First-principles data

r2SCAN+rVV10 gives CaMgPBr (R-3m, No. 166) an energy spacing of the two uppermost valence bands of 0.00 eV.

DFT (r2SCAN) predicts that TlSc$_{2}$F$_{7}$ (Cmmm, No. 65) has an energy spacing of the two uppermost valence bands of 1.37 eV.

DFT (r2SCAN) gives CdAl2Se4 (Fd-3m) an energy spacing of the two uppermost valence bands of 0.00 eV.

DFT (r2SCAN) predicts that Fr$_{3}$GaF$_{6}$ (Fm-3m, No. 225) has an energy spacing of the two uppermost valence bands of 0.00 eV.

r2SCAN+rVV10 gives NH$_{4}$B$_{3}$H$_{8}$ (Cmcm, No. 63) an energy spacing of the two uppermost valence bands of 0.00 eV.

r2SCAN+rVV10 predicts that CsKPb$_{2}$As$_{2}$ (P3m1, No. 156) has an energy spacing of the two uppermost valence bands of 0.58 eV.

r2SCAN+rVV10 predicts that Mo$_{3}$Te$_{2}$Se$_{4}$ (P-6m2, No. 187) has an energy spacing of the two uppermost valence bands of 0.66 eV.

DFT (r2SCAN) gives Cs$_{2}$PbZnO$_{4}$ (I-4, No. 82) an energy spacing of the two uppermost valence bands of 0.27 eV.

DFT (r2SCAN) predicts that Li$_{2}$Al(CO$_{3}$)(PO$_{4}$) (P2$_{1}$/m, No. 11) has an energy spacing of the two uppermost valence bands of 0.04 eV.

DFT (r2SCAN) predicts that BiMgTi(PO4)3 (R3c) has an energy spacing of the two uppermost valence bands of 0.15 eV.

DFT (r2SCAN) gives AcCuZnP$_{2}$ (P3m1, No. 156) an energy spacing of the two uppermost valence bands of 0.00 eV.

DFT (r2SCAN) predicts that Na$_{2}$MgHfS$_{4}$ (P2/m, No. 10) has an energy spacing of the two uppermost valence bands of 0.01 eV.